DFT results

[G0W0 from r2SCAN] Ni₃S₄ (Fd3̄m): inelastic mean free path of electrons at 5 eV by G0W0 = 2.14 nm, lifetime of holes at 2 eV by G0W0 = 4.9 fs, inelastic mean free path of holes at 2 eV by G0W0 = 0.5 nm